Crystal  System  Method  Remark  Most stable charge state for EF at the valence band maximum of monolayer WSe₂ [e]  Stable defect charge at EC − EF = 0 in 1L WSe₂ [e]
a Se vacancy with added F near the interface of h-BN on monolayer WSe2  1.6 Å into the monolayer WSe2 from interface 1  HSE06+D3(BJ)  one site in one model; shallow levels aren't counted; includes a wider rearrangement of the stack  1  -1
Se vacancy plus one H atom near the interface of amorphous Al₂O₃ on monolayer WSe₂  z = 1.6 Å into the WSe₂ monolayer, with z = 0 at interface 1  HSE06+D3(BJ)  one site in one model; shallow levels aren't counted; the passivant doesn't stay bonded at the defect; includes a wider rearrangement of the stack; the defect moves or rebonds away from this site; its depth differs with its charge  1  -1